DFT results

## isolated slab with 6 metal-atom layers built from bulk P42/nmc ZrO2 in the (101) orientation, Miller-indexed on a 3.6 × 3.6 × 5.2 Å cell, no adsorbates, 1 Nb and 1 N on Zr and O sites respectively per 45 Å² cell in the first subsurface cation layer
PBEsol on r²SCAN+rVV10 geometries results
remark: not checked against measurements
solution energy of Nb taking up monoclinic NbON and giving off monoclinic ZrO2: 0.463 eV per Nb
doping-induced change in the vacuum level difference (dopant-side surface minus opposite surface): -0.01 eV